{"compound": "PdIn2F5", "space_group": "P4/mmm, #123", "system": "-1% (001) biaxial strain", "method": "DFT-r2SCAN", "density of states within about 0.2 eV of the Fermi level [states/eV per atom]": 0.070, "energy relative to the unstrained cell [meV/atom]": 1.075, "mean in-plane stress, positive in tension [GPa]": -0.453}
{"compound": "Zr5SSe9", "space_group": "P3m1, #156", "system": "4.5 GPa", "method": "HSE06+D3", "theoretical band gap [eV]": 0.41}
{"compound": "C2H7N3S2", "space_group": "P-1, #2", "method": "rVV10", "remark": "without LO-TO splitting", "highest zone-center phonon frequency [cm⁻¹]": 3159}
{"compound": "SrMg2O3", "space_group": "Immm", "system": "on the lattice of BaMg2O3", "method": "DFT-PBEsol", "mean electron effective mass [electron masses]": 0.34}
{"compound": "CrCo2PdN", "space_group": "P4/mmm, #123", "method": "PET-OMat-S (machine-learned potential)", "shear modulus (Hill average) [GPa]": 91.32, "Young's modulus (Hill average) [GPa]": 232.4, "elastic constant C11 [GPa]": 310.7, "elastic constant C12 [GPa]": 136.3, "elastic constant C13 [GPa]": 84.08, "elastic constant C33 [GPa]": 305.8}
{"compound": "Sr3MoO6", "space_group": "P21/c, #14", "system": "2 GPa", "method": "DFT-PBEsol", "theoretical smallest direct gap [eV]": 2.574}
{"compound": "cristobalite-type germanium(IV) oxide", "space_group": "P41212, #92", "method": "DFT-PBEsol", "density [g/cm³]": 3.899, "mean distance to the nearest neighbour [Å]": 1.753, "lattice constant a [Å]": 4.981, "lattice constant c [Å]": 7.185, "mean distance from the Ge site to its 4 nearest neighbours [Å]": 1.754, "measured": "a = 4.99, c = 7.06 Å (α-cristobalite type); GeO2 (phase not stated): density = 4.25 g/cm³"}
{"compound": "Ti2TaS6", "space_group": "C2/m, #12", "method": "r2SCAN+rVV10", "volume [Å³ per atom]": 19.4}
{"compound": "InSeBr (indium selenobromide)", "space_group": "P63mc, #186", "method": "vdW-DF3-opt1", "volume [Å³ per atom]": 27.9}
{"compound": "Zn2Sb2O7", "space_group": "C2/m, #12", "system": "uniaxial [001] strain of +2.4%", "method": "AK13", "hole mass (harmonic mean over directions) [m_e]": 3.437}
{"compound": "Ga2Al4Sb3As3", "space_group": "P3m1, #156", "method": "DFT-r2SCAN", "transverse speed of sound in a polycrystal [km/s]": 2.905, "elastic Debye temperature [K]": 324.5}
{"compound": "TaW3S7Te", "space_group": "P3m1, #156", "method": "HSE06+D3(BJ)", "density of states within about 0.4 eV of the Fermi level [states/eV per atom]": 0.170}